Calculated properties

Compound	Symmetry	Case	Theory	net magnetization [μ_B/atom]
cubic TiMnRuAl(110) surface	F-43m	t_film = 6.3 Å	WC	0.60